DFT results

bare Pt(111), ordered monolayer of the phosphonic acid C6H7O3P (R-PO(OH)2 → RPO3* + H2, R = phenyl), 3.75 molecules per nm², 1 per cell by optB88-vdW on rev-vdW-DF2 geometries (remark: this kind of calculation missed its lab check; such changes were mostly too negative; noisy by about 0.05 eV) -> Φ_coated − Φ_uncoated -1.66 eV